Calculated properties

crystal & symmetry & system & functional & remark & result \\
\hline
titanium disilicide (TiSi$_{2}$) & Fddd & K in solid solution, Δμ$_{i}$ ≤ 0 and vacancy E$_{f}$ ≥ 0 as the only bounds on the rich limits, no limits from other compounds & RPBE on r2SCAN geometries & the same calculation in r2SCAN missed its lab check & Q (V_Si mechanism, equilibrium, Ti-rich, from the most stable site) 1.82 eV; Si-rich equilibrium activation enthalpy of diffusion via V_Si, with its most stable site as the zero of energy 2.60 eV \\
iridium monosilicide (IrSi) & Pnma & Bi in solid solution, Δμ$_{i}$ ≤ 0 and vacancy E$_{f}$ ≥ 0 as the only bounds on the rich limits, no limits from other compounds & PBEsol on r2SCAN geometries & the same calculation in r2SCAN missed its lab check; this route is in doubt & Q (V_Si mechanism, equilibrium, Ir-rich, from the most stable site) 3.09 eV; Si-rich equilibrium activation enthalpy of diffusion via V_Si, with its most stable site as the zero of energy 4.69 eV \\
nickel disilicide (NiSi$_{2}$) & Fm$\bar{3}$m & Cd in solid solution, Δμ$_{i}$ ≤ 0 and vacancy E$_{f}$ ≥ 0 as the only bounds on the rich limits, no limits from other compounds & optB86b-vdW on r2SCAN geometries & the same calculation in r2SCAN missed its lab check; this route is in doubt & Q (V_Si mechanism, equilibrium, Ni-rich, from the most stable site) 1.29 eV; Si-rich equilibrium activation enthalpy of diffusion via V_Si, with its most stable site as the zero of energy 1.78 eV \\
molybdenum disilicide (MoSi$_{2}$) & I4/mmm & La in solid solution, Δμ$_{i}$ ≤ 0 and vacancy E$_{f}$ ≥ 0 as the only bounds on the rich limits, no limits from other compounds & RPBE on r2SCAN geometries & the same calculation in r2SCAN missed its lab check; may not be converged with the cell's size; this route is in doubt & Q (V_Si mechanism, equilibrium, Mo-rich, from the most stable site) 1.02 eV; Si-rich equilibrium activation enthalpy of diffusion via V_Si, with its most stable site as the zero of energy 1.71 eV \\
CoSi2 & Fm-3m & dissolved In, rich limits set by the pure elements or spontaneous vacancies, ignoring other compounds & r2SCAN & this method missed its lab check; may not be converged with the cell's size; this route is in doubt & Q (V_Si mechanism, equilibrium, Co-rich, from the most stable site) 2.83 eV; Si-rich equilibrium activation enthalpy of diffusion via V_Si, with its most stable site as the zero of energy 3.44 eV \\
zirconium disilicide (ZrSi$_{2}$) & Cmcm & In in solid solution, Δμ$_{i}$ ≤ 0 and vacancy E$_{f}$ ≥ 0 as the only bounds on the rich limits, no limits from other compounds & RPBE on r2SCAN geometries & the same calculation in r2SCAN missed its lab check & Q (V_Si mechanism, equilibrium, Zr-rich, from the most stable site) 1.03 eV; Si-rich equilibrium activation enthalpy of diffusion via V_Si, with its most stable site as the zero of energy 1.86 eV \\
ruthenium monosilicide (RuSi) & Pm$\bar{3}$m & Sn in solid solution, Δμ$_{i}$ ≤ 0 and vacancy E$_{f}$ ≥ 0 as the only bounds on the rich limits, no limits from other compounds & RPBE on r2SCAN geometries & the same calculation in r2SCAN missed its lab check & Q (V_Si mechanism, equilibrium, Ru-rich, from the most stable site) 1.99 eV; Si-rich equilibrium activation enthalpy of diffusion via V_Si, with its most stable site as the zero of energy 2.46 eV \\